According to r2SCAN meta-GGA, near-interfacial V_O in an amorphous HfO2/In2O3 bilayer, both layers amorphous (interface 1, depth 1.0 Å into a-HfO2, CN(Hf) = 3, CN(In) = 1) (remark: one site in one model; shallow levels aren't counted; a lower structure may be missing) has a charge state stable throughout the band gap of amorphous In2O3 of 2 e.